Simulation summary

[WC] L12 LuAl₃ (space group No. 221): density of states within about 0.2 eV of the Fermi energy = 0.321 states/eV per atom, average vF = 7.489 10⁵ m/s